{"formula": "hydroxylated monoclinic HfO2(-111), with 2.3 terminal OH and 2.3 bridging OH per nm²", "case": "surface Hf atom (bonded to 6 O, and to N of the adsorbate; 1.7 Å below the adsorbate-free surface's top heavy atom; one of 2 alike) beside intact adsorbed Zr(NMe2)4, coverage 0.76 per nm²", "xc": "HSE06 ΔSCF on r2SCAN+rVV10 geometries", "remark": "its lab check passed, but had no case like this; its calibration, in a metal, may not carry over; at best metastable, as a reacted form is lower; less sure for a transition metal in a compound", "Hf 4f7/2 core-level binding energy (CLBE, from the surface's pre-adsorption vacuum level, aligned to one measured peak) [eV]": 21.27}